Calculated properties

Task: estimate the DFT-HSE06 result for V_O near the a-La2O3/a-HfO2 interface (distance to interface 2 = 4.5 Å, in a-La2O3, La coordination number 4) (remark: one site in one model; not converged with the cell's size; a lower structure may be missing; this method missed its lab check; includes rebonding).
Answer: vertical transition level relative to the a-La2O3 valence band maximum, q = +2 → +1 4.17 eV, relaxation energy after the vertical transition from charge +2 to +1 0.99 eV, vertical transition level relative to the a-La2O3 valence band maximum, q = +1 → +2 2.27 eV, relaxation energy after the vertical transition from charge +1 to +2 0.91 eV and ΔQ (+2/+1) 5.8 amu^½ Å